First-principles data

| Crystal | Symmetry | Theory | Electronic density of states near the Fermi level (within about 0.2 eV) [states/eV per atom] |
|---|---|---|---|
| Au-Ag compound Au₃Ag₅ | Pm, No. 6 | DFT-PBE | 0.265 |